Computed values

formula & symmetry & system & functional & E$_{surf}$ [J/m2] \\
\hline
Na$_{2}$NiTiO$_{4}$ & #57 & (1 1 0) surface plane & r2SCAN+U & 1.0 \\